Simulation summary

formula & space group & system & theory & remark & result \\
\hline
CH$_3$C(CH$_2$)OH* dissociation to CH$_3$C(CH)OH* + H* on the RhAl(110) surface exposing both Al and Rh & - & - & harmonic transition-state theory on RPBE//rev-vdW-DF2 & - & log10(k$_1$/s⁻¹), forward step, T = 200 °C 8.1; log10(k$_1$/s⁻¹), forward step, T = 300 °C 8.9; log10(k$_1$/s⁻¹), forward step, T = 400 °C 9.5; log10 of the reverse reaction rate per site in s⁻¹ at unit coverages and 300 °C 8.2; log10 of the reactive sticking probability at 300 °C -9.0 \\
F-doped amorphous In-Zn-O (one F_O, In:Zn = 1:2) & - & O position with first-shell Zn at 2.02, 2.04 Å and In at 2.09, 2.16 Å in the undefected host, E$_F$ at the CB minimum, (1/2)F$_2$ and (1/2)O$_2$ as energy references & HISS & a learned potential made the glass; not checked against measurements; one site in one model & defect formation energy, q = +1 -1.16 eV \\
the gas-phase reaction Zn(nBu)Cl → ZnHCl + C4H8 & - & C4H8: 1-butene & transition-state theory on ωB97M-V//PBE0-D3(BJ) & not checked against measurements & base-10 logarithm of the high-pressure limiting rate constant (in s⁻¹) at 200 °C -9.7; base-10 logarithm of the high-pressure limiting rate constant (in s⁻¹) at 300 °C -5.7; base-10 logarithm of the high-pressure limiting rate constant (in s⁻¹) at 400 °C -2.9 \\
HfO$_2$ (polar orthorhombic Pca2₁) doped with Ca on 3.12% of the cation sublattice and charge-balanced by vacancies on 1.56% of O sites & - & (111) film, 0% biaxial strain, Hf$_{31}$CaO$_{63}$ SQS cell, homogeneous polarization switching via Pbcm with O crossing the cation planes & r2SCAN+rVV10 & - & V‡ per cation site 32.69 Å^3; calculated E$_{gap}$ (at the transition state) 3.88 eV \\
clean Cu$_2$O(111) with adsorbed H$_2$ & - & undissociated, 0.81 molecules/nm² & r2SCAN+rVV10 & distant slab atoms move, so it may depend on the cell's size; the surface is metastable, as it has a lower form & shortest H_ads–Cu_surf bond distance 1.63 angstrom; largest change in d(H–H) from the free to the adsorbed molecule 0.078 angstrom \\
W(CH$_3$)(a) → W(a) + CH$_3$(a) on the (110) face of tungsten & - & - & RPBE//rev-vdW-DF2 & this method puts whole depositions too far uphill & energy change of the surface reaction, each species adsorbed on its own -0.01 eV \\
free-standing (100) film of 2 cation layers cut from body-centred tetragonal (P42/mnm) AlN & - & indices based on a 5.3 × 5.3 × 3.1 Å unit cell, bare surfaces & one-shot HSE06 on r2SCAN+rVV10 orbitals and geometries & not checked against measurements; the film left that phase as it relaxed, and what it became depends on the search & surface excess energy per unit area relative to the parent crystal, averaged over both sides 1.346 J m⁻²; total energy with respect to the bulk wurtzite structure (space group P63mc) 752.9 meV per cation \\
gas-phase reaction Ni(iPrCp)2 → Ni(iPrCp) + iPrCp & - & - & r2SCAN-D4//PBE0-D3(BJ) & not checked against measurements & bond dissociation energy at 298 K (as an enthalpy) 374.1 kJ mol⁻¹ \\
otherwise H-covered Si(001) with a (2×1) reconstruction & - & reaction GeH4(g) → GeH3* + H* (dissociative adsorption) at neighbouring atoms of two dimers in one row (bare Si and bare Si), periodic surface cell, 2.36 nm² & r2SCAN+rVV10 & the saddle may be that of another motion & TS distance between the Ge and Si atoms that become bonded 3.44 angstrom; TS distance between the H and Si atoms that become bonded 1.78 angstrom; TS bond length of the Ge–H bond that is cleaved 1.68 angstrom; lower limit of the transition-state imaginary frequency 44 cm⁻¹ \\
a free-standing (001) film of 6 cation layers cut from polar orthorhombic (Pca21) Hf0.5Zr0.5O2 & - & polar axis c, Hf and Zr in alternate planes, in-plane lattice relaxed, with areas as cut, with 1 × (OH⁻ added on the positive face and H⁺ added on the negative face) per 26 Å² cell & r2SCAN on r2SCAN+rVV10 geometries & not checked against measurements; sensitive to the arrangement of H & vacuum level step across the film (positive-polarization side minus negative-polarization side) 0.18 eV \\
polar dissociation of an isolated IrH$_2$Cl molecule to IrHCl⁺ and H⁻ by electron impact & - & - & PBE0-D3(BJ)//ωB97X-D3(BJ) & not checked against measurements & thermochemical onset at 0 K 11.41 eV \\
Lu-Nb co-doped Pbcn Hf$_{0.5}$Zr$_{0.5}$O$_2$ (12.5 cat.% Lu, 12.5 cat.% Nb) & - & 0 GPa, Hf$_{12}$Zr$_{12}$Lu$_4$Nb$_4$O$_{64}$ quasirandom supercell, single configuration & GGA-PBEsol & not checked against measurements & short lattice constant of the pseudocubic cell 4.942 angstrom; median of the three pseudocubic lattice parameters 5.205 angstrom; longest pseudocubic lattice parameter 5.714 angstrom \\
TiO$_2$:Ga (rutile, 2 Ga_Ti + 1 V_O in 8 f.u.) & - & epitaxial (110) film at a biaxial strain of 0%, most stable of the arrangements tested, Cm phase, in the ideal rutile frame with a ≤ b & PBEsol on r2SCAN+rVV10 geometries & not checked against measurements; for one orientation of the dopants & mean Born effective charge Z*$_{aa}$ of Ga 3.22 e; average Ga Born charge Z* parallel to b 3.22 e; ⟨Z*$_{cc}$⟩ of Ga 3.99 e; mean Born effective charge Z*$_{aa}$ of Ti 5.80 e; average Ti Born charge Z* parallel to b 5.80 e; ⟨Z*$_{cc}$⟩ of Ti 6.64 e \\
bare Cu(111) & - & reaction [CO2]H* + RuO4 → [CO2]ORuO2(OH)* at a full inhibitor layer of HCOOH (bound by HCOOH → CHO2* + ½ H2; 6.7 per nm²), 1.48 nm² cell, gas at 10 Pa & transition-state theory on rev-vdW-DF2//r2SCAN+rVV10 & not checked against measurements; with estimated vibrations & Arrhenius parameter E$_a$ for the rate constant from the adsorbed state at 250 °C 0.98 eV; log10 k$_{fwd}$ (k$_{fwd}$ in s⁻¹, adsorbed reactant) at 250 °C 3.7; log10 of the backward rate constant (s⁻¹) at 250 °C 1.2; log10 of the reactive sticking coefficient at 250 °C -6.0 \\
isolated neutral B–B diatomic system & - & lowest-energy state found, with respect to the isolated atoms & scalar-relativistic ωB97M-V & not checked against measurements & interaction energy at a separation of 0.05 Å 5357.8 eV; interaction energy at a separation of 0.07 Å 3455.4 eV; interaction energy at a separation of 0.1 Å 2108.1 eV; interaction energy at a separation of 0.125 Å 1516.7 eV; interaction energy at a separation of 0.15 Å 1139.4 eV; interaction energy at a separation of 0.2 Å 691.5 eV \\
amorphous InGaZnO4 (cooled at 270 K/ps) & - & O atom (bonded to 2 Ga and 1 Zn; 3.12 Å from the defect) at an O vacancy (charge 0; the missing O was bonded to 2 In, 1 Ga and 1 Zn; nearest metals Zn at 1.8 Å, In at 1.9 Å, In at 2.7 Å, Ga at 3.3 Å and Ga at 3.5 Å) & HSE06 on r2SCAN geometries & such values missed their lab check; a learned potential made the glass; includes a lasting rearrangement of the glass & NQCC C_Q for ¹⁷O 5.47 MHz \\
single W adatom on Mo(110) with 0.25 ML In substituted into the top layer & - & - & transition-state theory on r2SCAN+rVV10 & not checked against measurements; the added element's arrangement is assumed; the prefactor is assumed, and may be tenfold off & single-path rate of place exchange between adatom and surface atom at 25 °C 3.3e-28 s⁻¹; single-path rate of place exchange between adatom and surface atom at 100 °C 4.4e-20 s⁻¹; single-path rate of place exchange between adatom and surface atom at 250 °C 8e-11 s⁻¹; single-path rate of place exchange between adatom and surface atom at 400 °C 1.1e-05 s⁻¹ \\
adlayer of dmbd on Al-terminated RuAl(100) & - & 1.61 nm² cell, dmbd: 2,3-dimethylbutadiene & RPBE//rev-vdW-DF2 & not checked against measurements; at best metastable in rev-vdW-DF2; a forced packing, past saturation & mean adsorption energy (per adsorbate, negative for favorable adsorption) at a surface density of 5.0 nm⁻² 2.38 eV \\
beta-Si3N4 & P63/m & interstitial H, charge -1, atom: N with 3 Si at 1.68 to 1.74 Å, 2.1 Å from the defect & r²SCAN & - & ground-state Bader charge of N -2.31 e; Bader charge difference Δq of N (defective minus pristine crystal) 0.00 e \\
Mg$_2$Au & Pnma & r²SCAN meta-GGA geometry, axes labelled c, a, b from longest to shortest & LAK + Boltzmann transport with a constant mean free path & not checked against measurements & transverse Lorentz-force magnetoresistance Δρ/ρ (mean over three axes, B × MFP = 100 T nm) 4.0 %; transverse Lorentz-force magnetoresistance Δρ/ρ (mean over three axes, B × MFP = 1000 T nm) 66 %; longitudinal orbital MR (three-axis average, field × mean free path = 100 T nm) 2.3 %; longitudinal orbital MR (three-axis average, field × mean free path = 1000 T nm) 33 % \\
Ge & Fd$\bar{3}$m & lattice Ge atom given an initial recoil energy, struck atom bonded to 4 Ge, 144 atoms per cell, 0 K, momentum transfer along [-0.04 -0.73 1], 35° off the direction to a bonded atom, Ge lying 4.0 Å downrange at a lateral offset of 0.6 Å & r2SCAN molecular dynamics & - & max. KE of any other atom (E$_{PKA}$ = 51.4 eV) 15.1 eV \\
IrO$_2$ & P4$_2$/mnm & tungsten diffusion via vacancies, on the Ir sublattice, in a pair with one Ir vacancy & r²SCAN & this method missed its lab check; a lower path may be missing & activation energy of diffusion at a fixed vacancy concentration 3.65 eV \\
amorphous In-Ga-Zn-O (In:Ga:Zn = 1:4:1) & - & O atom (bonded to 2 Ga and 1 Zn; 2.91 Å from the defect) at an O vacancy holding two H (charge +2; as one H on metal and a hydroxyl; the missing O was bonded to 3 Ga; nearest metals Ga at 1.8 Å, Ga at 2.4 Å, Ga at 2.8 Å, Ga at 2.9 Å and Ga at 3.1 Å) & HSE06 on r2SCAN geometries & such values missed their lab check; a learned potential made the glass; the sign means little, as η is near 1 & NQCC C_Q for ¹⁷O 3.98 MHz \\
atomic O on the Al-terminated γ-TiAl(110) surface & - & indices of the four-atom cell, 1.5 O atoms/nm², most stable site & rev-vdW-DF2 & - & lowest of the three O normal-mode frequencies in a rigid host 334 cm⁻¹; second lowest of the three O normal-mode frequencies in a rigid host 356 cm⁻¹; O vib. freq. (fixed host, max. of 3 modes) 362 cm⁻¹ \\